Computed values

Hf2ZrTiSe8 (space group P1) by HSE06+D3(BJ) → computed widest band gap in the vicinity of the Fermi level 0.414 eV, computed highest occupied to lowest unoccupied eigenvalue gap 0.414 eV
SnGeBi2Se5 (space group Cm), (010) surface, 11.6 Å film by DFT-LDA → electron affinity 4.03 eV